When gaseous Zr(CH2Ph)Cl3 (name: (benzyl)trichlorozirconium) is calculated with ωB97M-V//ωB97X-D3(BJ), the contribution of carbon 2p atomic orbitals to the molecular orbital that loses an electron on vertical ionization is 73 %, the contribution of zirconium 4d atomic orbitals to the molecular orbital that loses an electron on vertical ionization is 15 %, the contribution of chlorine 3p atomic orbitals to the molecular orbital that loses an electron on vertical ionization is 7 % and the hole-orbital RMS radius (vertical ionisation) is 2.2 angstrom.

We ran ωB97M-V//ωB97X-D3(BJ) on gaseous SiH3(tBu) (name: (tert-butyl)silane) and found that its contribution of carbon 2p atomic orbitals to the molecular orbital that loses an electron on vertical ionization is 52 %, its contribution of hydrogen 1s atomic orbitals to the molecular orbital that loses an electron on vertical ionization is 25 %, its contribution of silicon 3p atomic orbitals to the molecular orbital that loses an electron on vertical ionization is 20 % and its hole-orbital RMS radius (vertical ionisation) is 1.9 angstrom.

We ran ωB97M-V//ωB97X-D3(BJ) on gaseous Ir(EtCp)(C2H4)2 (name: (ethylcyclopentadienyl)bis(ethylene)iridium) and found that its contribution of carbon 2p atomic orbitals to the molecular orbital that loses an electron on vertical ionization is 75 %, its contribution of iridium 5d atomic orbitals to the molecular orbital that loses an electron on vertical ionization is 18 %, its contribution of hydrogen 1s atomic orbitals to the molecular orbital that loses an electron on vertical ionization is 4 % and its hole-orbital RMS radius (vertical ionisation) is 2.2 angstrom.

We ran ωB97M-V//ωB97X-D3(BJ) on gaseous CH2NH2 (name: aminomethyl radical) and found that its contribution of carbon 2p atomic orbitals to the molecular orbital that loses an electron on vertical ionization is 67 %, its contribution of nitrogen 2p atomic orbitals to the molecular orbital that loses an electron on vertical ionization is 27 % and its hole-orbital RMS radius (vertical ionisation) is 1.4 angstrom.